RaFeTeO6 [P312] by SOGGA11 -> max. atomic spin moment m_s 1.664 μB
strontium tin oxide [Imma], W-for-Sn substitution, substituted fraction x = 1/6 by r²SCAN (remark: doubtful: differences from other cells or methods may come from unequal k-meshes, smearings or other settings) -> max. atomic spin moment m_s 1.032 μB
TiIr2RhAl4 [R-3m], (11-20) facet, 8.5 Å thick film by HSE (remark: not the ground state; doubtful) -> max. atomic spin moment m_s 0.529 μB
CaLa3Fe4O12 [Pm] by HISS -> max. atomic spin moment m_s 4.131 μB
Rb2MnCl6 [Fm-3m] by SCAN -> max. atomic spin moment m_s 2.940 μB
CaPuO4 [R-3m] by r²SCAN -> max. atomic spin moment m_s 2.603 μB
Mn4N3 [I4/mmm] by HISS -> max. atomic spin moment m_s 3.872 μB
Sc2IrCo [Fm-3m], (110) facet, 4.4 Å thick film by BEEF-vdW -> max. atomic spin moment m_s 0.000 μB
ilmenite nickel titanium trioxide by GAM (remark: not the ground state) -> max. atomic spin moment m_s 1.505 μB [measured: ordered moment 2.3 μB (for Ni, neutron diffraction)]
Mg2CoAs2O8 [P-1] by PBEsol+SOC -> max. atomic spin moment m_s 2.549 μB, maximum absolute site-resolved orbital moment m_orb 0.112 μB
rock-salt lead monoselenide [Fm-3m], Ta-for-Pb substitution, substituted fraction x = 1/16 by PBEsol+SOC -> max. atomic spin moment m_s 0.547 μB, maximum absolute site-resolved orbital moment m_orb 0.382 μB
RbLiCl2 [Cmcm], neutral Rb-site vacancy, supercell of 48 atoms by mTASK -> max. atomic spin moment m_s 0.098 μB
Hf2ZrCo3 [P4/mmm], (110) facet, 8.8 Å thick film by GGA-PBEsol (remark: doubtful) -> max. atomic spin moment m_s 0.295 μB
copper(II) metasilicate [Pmma] by GGA-PBEsol (remark: not the ground state) -> max. atomic spin moment m_s 0.686 μB
CoCrO4 [Cmcm], (110) surface, 4.5 Å film by r2SCAN+rVV10 -> max. atomic spin moment m_s 2.627 μB
S4O15I2 [P1], Se-for-I substitution (site 1 of 2), 25% Se-doped by HSE06+D3(BJ) (remark: doubtful: differences from other cells or methods may come from unequal k-meshes, smearings or other settings) -> max. atomic spin moment m_s 0.273 μB
CaCrF5 [C2/c] by GGA-PBEsol -> max. atomic spin moment m_s 2.466 μB
Cs2NaTiBr6, (110) surface slab, with a thickness of about 8 Å by HSE -> max. atomic spin moment m_s 0.904 μB
CdOsF6 [R-3], neutral Cd-site vacancy, supercell of 32 atoms by r2SCAN+rVV10 (remark: doubtful: differences from other cells or methods may come from unequal k-meshes, smearings or other settings) -> max. atomic spin moment m_s 1.438 μB
Be3Mn4Si3O12Se [P-43n] by TASK (remark: not the ground state) -> max. atomic spin moment m_s 4.613 μB
Cu2MnZrS4 [Fmm2] by BEEF-vdW -> max. atomic spin moment m_s 4.039 μB
dicesium uranium hexabromide [Fm-3m], Ta-for-U substitution, substituted fraction x = 1/4 by GGA-PBEsol -> max. atomic spin moment m_s 1.955 μB
Li2NiO2 [P-3m1], (0001) surface, 4.9 Å film by HSE12s -> max. atomic spin moment m_s 1.749 μB
MnFe2Al [F-43m] by r²SCAN (remark: doubtful: the cell may not be fully relaxed) -> max. atomic spin moment m_s 3.241 μB